Simulation summary

Task: estimate the r²SCAN+D3(BJ) result for HfS2Se2Ta (space group C2/m) (ε_biax = -2.25% in the (100) plane).
Answer: density of states within about 0.2 eV of the Fermi level 0.313 states/eV per atom, energy relative to the unstrained cell 13.31 meV/atom and mean in-plane stress, positive in tension -4.375 GPa

Q: What does rev-vdW-DF2 give for LuSe3 (space group Cmcm) (with the lattice vectors of ScSe3)?
A: The density of states within about 0.2 eV of the Fermi level is 0.195 states/eV per atom.

Task: estimate the rev-vdW-DF2 result for CGe (space group Imm2).
Answer: density of states within about 0.2 eV of the Fermi level 0.257 states/eV per atom

Task: estimate the rVV10 result for S4SnTi (space group P2/m).
Answer: density of states within about 0.2 eV of the Fermi level 0.185 states/eV per atom

Task: estimate the BEEF-vdW result for FeO3Y (space group P4mm) (remark: not the ground state).
Answer: density of states within about 0.2 eV of the Fermi level 0.230 states/eV per atom, spin polarisation near the Fermi level -19.77 % and largest spin moment on one atom 3.833 μB

Q: What does DFT (r2SCAN) give for Fe6IrNb (space group P4/mmm)?
A: The density of states within about 0.2 eV of the Fermi level is 0.444 states/eV per atom, the spin polarisation near the Fermi level is 8.18 % and the largest spin moment on one atom is 2.852 μB.

Q: What does TM give for Nb2Se3 (space group P21/m) (ε_biax = +3.6% in the (100) plane)?
A: The density of states within about 0.2 eV of the Fermi level is 0.539 states/eV per atom.

Q: What does rVV10 give for HfVS2Se2 (space group P-3m1)?
A: The density of states within about 0.2 eV of the Fermi level is 0.317 states/eV per atom, the spin polarisation near the Fermi level is 73.96 %, the shear modulus (Hill average) is 23.54 GPa, the Young's modulus (Hill average) is 58.69 GPa, the elastic constant C11 is 115.4 GPa and the elastic constant C12 is 32.04 GPa.

Q: What does DFT (LDA) give for AuHfPd (space group I4mm) (with the lattice vectors of HfPdCu)?
A: The density of states within about 0.2 eV of the Fermi level is 0.346 states/eV per atom and the mean Fermi velocity is 5.786 10⁵ m/s.

Task: estimate the rev-vdW-DF2 result for PdO2F5 (space group P1) (+2.4% uniaxial strain along [001], other dimensions held) (remark: doubtful: this method may have relaxed the cell to another structure than the given one).
Answer: density of states within about 0.2 eV of the Fermi level 0.788 states/eV per atom, energy relative to the unstrained cell 1.426 meV/atom and uniaxial stress, positive in tension 0.949 GPa

Q: What does DFT (r2SCAN) give for alpha-NiS (space group P63/mmc) (ε_biax = -2.25% in the (0001) plane)?
A: The density of states within about 0.2 eV of the Fermi level is 0.630 states/eV per atom, the energy relative to the unstrained cell is 10.16 meV/atom and the mean in-plane stress, positive in tension is -5.423 GPa.

Task: estimate the DFT (PBEsol) result for HfNb2Sn (space group P21/m).
Answer: density of states within about 0.2 eV of the Fermi level 0.841 states/eV per atom